Calculated properties

According to r²SCAN+rVV10, LaIn$_{14}$As [P4/mmm] has a hyperbolic window width ΔE of 0.00 eV, a chroma C* of 1, a lightness L* of 95, an a* of 0.00, a color coordinate b* of 1 and a smallest principal plasma frequency ħω_p of 1.20 eV.
According to r²SCAN+rVV10, MgAl2 [P4/nmm] has a hyperbolic window width ΔE of 0.00 eV, a chroma C* of 1, a lightness L* of 96, an a* of 0.00, a color coordinate b* of -1 and a smallest principal plasma frequency ħω_p of 8.36 eV.
According to r²SCAN, MnHf2S4 [Fd-3m] has a hyperbolic window width ΔE of 0.00 eV, a chroma C* of 19, a lightness L* of 46, an a* of -7, a color coordinate b* of -18 and a smallest principal plasma frequency ħω_p of 3.13 eV.
According to r²SCAN, TiW$_{6}$Re$_{3}$ [R$\bar{3}$m] has a hyperbolic window width ΔE of 0.00 eV, a chroma C* of 2, a lightness L* of 77, an a* of 0.00, a color coordinate b* of -2 and a smallest principal plasma frequency ħω_p of 3.58 eV.
At the r²SCAN+rVV10 level, IrPdPt [P4/nmm] shows a hyperbolic window width ΔE of 0.00 eV, a chroma C* of 2, a lightness L* of 90, an a* of 1, a color coordinate b* of 2 and a smallest principal plasma frequency ħω_p of 4.83 eV.
According to r²SCAN, CuGaAl [F-43m] has a hyperbolic window width ΔE of 0.00 eV, a chroma C* of 24, a lightness L* of 71, an a* of 6, a color coordinate b* of -24 and a smallest principal plasma frequency ħω_p of 8.42 eV.
According to r²SCAN, Na$_{7}$As [P4/mmm] has a hyperbolic window width ΔE of 0.00 eV, a chroma C* of 4, a lightness L* of 75, an a* of -1, a color coordinate b* of 3 and a smallest principal plasma frequency ħω_p of 2.30 eV.
At the r²SCAN level, Ni$_{15}$Zn$_{4}$As [P4/mmm] shows a hyperbolic window width ΔE of 0.00 eV, a chroma C* of 6, a lightness L* of 86, an a* of -2, a color coordinate b* of 6 and a smallest principal plasma frequency ħω_p of 2.88 eV.